Calculated properties

We ran HSE on LiLa4MoRe2O12 (P-1) and found that its computed minimum vertical gap between the valence and conduction bands is 2.46 eV, its mass density is 7.96 g cm⁻³ and its signed distance to the hull of all other phases (positive above) is 99 meV atom⁻¹.
We ran HSE on orthorhombic La2CuTiO6 (Pca21) and found that its computed Eg is 2.8 eV.
When cubic HfOs3B (Pm-3m) is calculated with GGA-PBEsol, the enthalpy of formation is -0.3 eV/atom.
When Li4ZnBeO4 (I-42m) is calculated with r²SCAN, the enthalpy of formation is -1.9 eV/atom.
When hexagonal ZrTaV2Se6 (P63) is calculated with r2SCAN+rVV10, the maximum on-site magnetic moment is 2.08 μ_B, the net magnetization is 0.00 T, the absolute spin polarisation at the Fermi level is 10 % and the energy change from FM to the most stable non-FM ordering is -45 meV per magnetic atom.
When LiFeSe2 (P3m1) is calculated with r2SCANh, the maximum on-site magnetic moment is 3.67 μ_B, the net magnetization is 0.00 T and the energy change from FM to the most stable non-FM ordering is -180 meV per magnetic atom.
We ran r²SCAN on K3Rh2 (P3) and found that its mass density is 2.16 g cm⁻³, its signed distance to the hull of all other phases (positive above) is 37 meV atom⁻¹, its cohesive energy of the solid is 2.65 eV/atom and its total density of states (TDOS) at EF is 0.92 per eV per atom.
We ran r²SCAN on tetragonal PmUSn3 (P-4m2) and found that its mass density is 8.86 g cm⁻³, its signed distance to the hull of all other phases (positive above) is 1 meV atom⁻¹ and its total density of states (TDOS) at EF is 0.72 per eV per atom.
When triclinic AlOsO4 (P-1) is calculated with r²SCAN, the mass density is 8.14 g cm⁻³, the signed distance to the hull of all other phases (positive above) is 41 meV atom⁻¹ and the cohesive energy of the solid is 5.82 eV/atom.
When tetragonal Sr2B (I4/mmm) is calculated with r²SCAN, the average volume per atom is 38 A^3/atom.
When the (001) surface of NiTe (P4/nmm) is calculated with r2SCAN+rVV10, the E_vac − EF is 4.8 eV.
We ran r²SCAN on InGaS3 (Cc) and found that its rigidity modulus is 18 GPa and its elastic modulus is 44 GPa.